Calculated properties

Q: What does DFT-r2SCAN give for Ba1 Be13 [P-3, #147]?
A: The formation energy is 0.0 eV/atom.